First-principles data

crystal; space group; functional; volume per atom [Å³ per atom]
Ba4PtP; C2/c; r2SCAN meta-GGA; 47.8
monoclinic tungsten molybdenum selenide WMo3Se8; Cm; rev-vdW-DF2; 20.5
monoclinic copper iridium sulfide CuIrS2; C2/m; GGA-PBEsol; 16.3
Y2Mn3FeGe4; C222; SevenNet-0 (machine-learned potential); 16.8
monoclinic zirconium vanadium tin selenide ZrV2SnSe8; C2; rVV10; 24.0
cubic intermetallic MgZrCo2; Fm-3m; PET-OMat-S (machine-learned potential); 14.6
orthorhombic Ti2MoC2N; Imm2; r2SCAN meta-GGA; 10.0
PbSnTe2; R3m; HSE06 hybrid DFT; 34.9
tetragonal scandium cobalt germanide Sc4Co3Ge; P4/mmm; GGA-PBEsol; 15.5
orthorhombic beryllium zinc sulfide BeZnS2; Pmn2_1; HSE06 hybrid DFT; 16.9
orthorhombic intermetallic Nb2VRu6Zn3; Immm; HSE03; 14.0
cubic intermetallic Mg3Ga; Pm-3m; r2SCAN meta-GGA; 20.1
monoclinic cadmium mercury zinc selenide CdHgZn6Se8; Cm; Stillinger-Weber (force field); 24.0
trigonal lanthanum indium germanide La3In2Ge; P-3m1; GGA-PBEsol; 27.8
tetragonal magnesium zinc telluride MgZnTe2; I-42d; PET-OMat-S (machine-learned potential); 32.0
orthorhombic TlOCl; Pmmn; r2SCAN+D3(BJ); 21.1